DFT results

rock salt AlN with Be on 12.5% of the cation sites and Si on 12.5% of the cation sites, stress-free, one quasi-random Al36Be6Si6N48 cell by r2SCAN+rVV10 → effective coordination number of nitrogen 5.7, average bond length of N 1.977 Å
rock salt Ga0.75Sc0.25N with Y on 16.7% of the cation sites, stress-free, one quasi-random Ga28Sc12Y8N48 cell by r2SCAN+rVV10 → effective coordination number of nitrogen 5.3, average bond length of N 2.168 Å
aluminum-doped zinc blende Ga0.75Sc0.25N, 16.7 at.% on the cation sublattice, stress-free, one quasi-random Ga28Sc12Al8N48 cell by r2SCAN+rVV10 → effective coordination number of nitrogen 3.9, average bond length of N 1.968 Å
cubic zinc-blende GaN with 33.3% of the cations substituted by Zn and 16.7% by Nb, stress-free, one quasi-random Ga24Zn16Nb8N48 cell by r2SCAN+rVV10 → effective coordination number of nitrogen 3.8, average bond length of N 1.970 Å
rock salt GaN with Li on 8.33% of the cation sites and Nb on 8.33% of the cation sites, stress-free, one quasi-random Ga40Li4Nb4N48 cell by r2SCAN+rVV10 → effective coordination number of nitrogen 5.8, average bond length of N 2.108 Å
rs-Ga0.75Sc0.25N with 12.5 cation% Gd, stress-free, one quasi-random Ga30Sc12Gd6N48 cell by r2SCAN+rVV10 → effective coordination number of nitrogen 4.9, average bond length of N 2.137 Å
rs-Al0.67Sc0.33N with 8.33 cation% B, stress-free, one quasi-random Al28Sc16B4N48 cell by r2SCAN+rVV10 → effective coordination number of nitrogen 4.5, average bond length of N 1.953 Å
wurtzite-structure Al0.75Sc0.25N with 6.25% cation-site occupancy by zirconium and 2.08% charge-compensating metal-site vacancies, (0001) film at +1% biaxial strain, one quasi-random Al32Sc12Zr3N48 cell by r2SCAN+rVV10 → effective coordination number of nitrogen 3.7, average bond length of N 1.951 Å
wurtzite Ga0.75Sc0.25N with B on 16.7% of the cation sites, stress-free, one quasi-random Ga28Sc12B8N48 cell by r2SCAN+rVV10 → effective coordination number of nitrogen 3.1, average bond length of N 1.834 Å
Gd-substituted Al0.75Sc0.25N in the layered hexagonal phase, kept flat, with Gd at 4.17% cation-site occupancy, stress-free, one quasi-random Al34Sc12Gd2N48 cell by r2SCAN+rVV10 → effective coordination number of nitrogen 4.4, average bond length of N 2.006 Å
wurtzite-structure Al0.75Sc0.25N with 12.5% cation-site occupancy by titanium and 4.17% charge-compensating metal-site vacancies, stress-free, one quasi-random Al28Sc12Ti6N48 cell by r2SCAN+rVV10 → effective coordination number of nitrogen 3.7, average bond length of N 1.938 Å
zinc blende GaN with Ca on 16.7% of the cation sites and Ti on 16.7% of the cation sites, stress-free, one quasi-random Ga32Ca8Ti8N48 cell by r2SCAN+rVV10 → effective coordination number of nitrogen 3.6, average bond length of N 1.966 Å
cubic rocksalt (B1) AlN with beryllium and hafnium substituting 16.7% and 16.7% of the cations, respectively, stress-free, one quasi-random Al32Be8Hf8N48 cell by r2SCAN+rVV10 → effective coordination number of nitrogen 5.0, average bond length of N 2.002 Å
Al0.75Sc0.25N (wurtzite), Lu content 12.5% of cation sites, stress-free, one quasi-random Al30Sc12Lu6N48 cell by r2SCAN+rVV10 → effective coordination number of nitrogen 3.7, average bond length of N 1.959 Å
Al0.67Sc0.33N (wurtzite), La content 16.7% of cation sites, stress-free, one quasi-random Al24Sc16La8N48 cell by r2SCAN+rVV10 → effective coordination number of nitrogen 3.4, average bond length of N 1.990 Å
cubic zinc-blende AlN with 33.3% of the cations substituted by Mg and 16.7% by Ta, stress-free, one quasi-random Al24Mg16Ta8N48 cell by r2SCAN+rVV10 → effective coordination number of nitrogen 3.7, average bond length of N 1.948 Å